Computed values

- Y2W3Si4 (space group P21/c): r2SCAN meta-GGA average interband dielectric loss factor ε″ over the 800–2500 nm band 35